DFT results

| Compound | Space group | Case | Method | Remark | Result |
|---|---|---|---|---|---|
| monoclinic ScAg₃AsPO₈ | Cm, #8 | - | vdW-DF-cx | - | volume 13 Å³ per atom |
| trigonal Hf₃TaSe₈ | P-3m1, #164 | V_{Se} (q = 0) center (site 3 of 4), 36-atom cell | rev-vdW-DF2 | - | density of states within about 0.4 eV of the Fermi level 0.405 states/eV per atom |
| tetragonal Th₂Ge(1 0 1) surface | I4/mcm, #140 | 11.6 Å film | N12 | - | density of states within about 0.2 eV of the Fermi level 1.147 states/eV per atom |
| Mo3S2Se4 | - | neutral Se vacancy (site 1 of 4) in a sheet, 27-atom cell | EV93 | doubtful | electron affinity 3.9 eV |
| tetragonal Sc₂RuZn₄(1 0 0) surface | P4/nmm, #129 | 16.7 Å film | TM | doubtful: it includes the strain energy of another functional's geometry | surface energy 1.9 J/m² |
| Ti2WAl9 | Fmmm | - | hybrid DFT (HSE06) | - | formation energy -0.4 eV per atom |
| tetragonal PbSn₂SSe₂ | I4/mmm, #139 | V_{Se} (q = 0) center, 30-atom cell, from the pure elements | DFT-LDA | doubtful: it includes the strain energy of another functional's geometry | formation energy 2.6 eV |
| ScIn2AlN4 | P2/m | - | HISS | - | calculated widest gap near the Fermi level 3.133 eV; calculated gap between filled and empty levels 3.133 eV |
| HfNb2Sn | P21/m | (100) surface, 8.5 Å film | hybrid DFT (HSE06) | - | work function 3.8 eV |
| MgZr2N | R3m | - | TASK | - | density of states within about 0.2 eV of the Fermi level 0.471 states/eV per atom; mean Fermi velocity 4.093 10⁵ m/s |
| cubic NbIrNi₄ | F-43m, #216 | Ni_{Ir} (q = 0) center, 24-atom cell, from the pure elements | MACE-MPA-0 (machine-learned potential) | - | formation energy 0.6 eV |
| Y3Sc2In2N7 | Imm2 | - | DFT (r2SCAN) | - | lattice constant a 3.343 Å; lattice constant b 4.756 Å; lattice constant c 23.18 Å |
| monoclinic CsRbAg₆Te₃S | Cm, #8 | - | HISS+SOC | - | energy of mixing from CsRbAg6Te4 and CsRbAg6S4 in the C2/m structure 2.702 meV/atom |
| orthorhombic RuNiAl₁₂ | Amm2, #38 | V_{Al} (q = 0) center (next to 10 Al and 1 Ru), 42-atom cell | DFT-LDA | - | density of states within about 0.4 eV of the Fermi level 0.384 states/eV per atom |
| monoclinic Ta₂W₂Se₇Te | Pm, #6 | - | MS0 | doubtful: it includes the strain energy of another functional's geometry | formation energy -0.6 eV per atom |
| monoclinic CdHg₄Se₃Te₂ | C2, #5 | Cl_{Se} center (site 1 of 3), 1 in 9 | r2SCAN+D3(BJ)+SOC | doubtful: it includes the strain energy of another functional's geometry | substitution energy 0.0 eV |